{"compound": "CH3CCH2(ads) → CH3CCH(ads) + H(ads) on Al-terminated Al3Ti(110)", "method": "rev-vdW-DF2", "remark": "not checked against measurements", "reaction energy at infinite separation of the adsorbed species [eV]": -0.24}
{"compound": "breakdown of CCHCHCO already adsorbed on nickel (111) into CHCHC* and CO*", "method": "optB88-vdW//rev-vdW-DF2", "remark": "not checked against measurements", "reaction energy at infinite separation of the adsorbed species [eV]": -0.57}